When face-centered cubic Pt(100) on a tetragonal Cu2S(101) substrate is calculated with r2SCAN+rVV10 with HSE06 band edges (remark: this method failed a lab check: a barrier's change between two metals on one substrate), the n-type Schottky barrier height is 0.701 eV and the p-type Schottky barrier height is 0.616 eV.